First-principles data

With DFT-LDA, we obtain for a (11-20)-oriented SnPb2STe2 surface (P-3m1) (4.4 Å film) a calculated band gap of 1.08 eV. With HSE06 hybrid DFT, we obtain for BaSrCa2Cu (P2/m) an electronic DOS in a window of about ±0.4 eV centered on the Fermi energy of 0.853 states/eV per atom.